First-principles data

Ag4TeSe2 (P1), +1% uniaxial strain along [100] by PBEsol → atomic volume 22 Å3/atom
NiGe (C2/m) by BEEF-vdW → average DOS within approximately ±0.2 eV of the Fermi level 0.425 states/eV per atom